Task: estimate the r²SCAN+rVV10 result for PtGe2 (010) (Pnnm)/Ta2C (01-11) (P-3m1).
Answer: work of separation per unit area 2.74 J/m², minimum atom–atom distance between film and substrate 2.06 Å and contact potential 0.132 eV

Q: What does r²SCAN+rVV10 give for In (101) (I4/mmm)/TiO (20-1) (C2/m)?
A: The work of separation per unit area is 1.52 J/m², the minimum atom–atom distance between film and substrate is 2.67 Å and the contact potential is 1.15 eV.